Simulation summary

Calculations on the post-reaction complex for the gas-phase silyl transfer In(CH₃)₃ + Si₂Cl₆ → In(SiCl₃)(CH₃)₂ + SiCl₃CH₃ (multiplicity: singlet) with PW6B95-D3(BJ)//ωB97X-D3(BJ) (remark: not checked against measurements) yield an enthalpy at 298 K relative to the separated reactants of -111.6 kJ/mol. With r2SCAN-D4//ωB97X-D3(BJ), we obtain for the Zr(OH)₃Cl···H₂O precursor complex on the gas-phase protolysis pathway to Zr(OH)₄ + HCl (multiplicity: singlet) (remark: not checked against measurements) an enthalpy at 298 K relative to the separated reactants of -57.2 kJ/mol.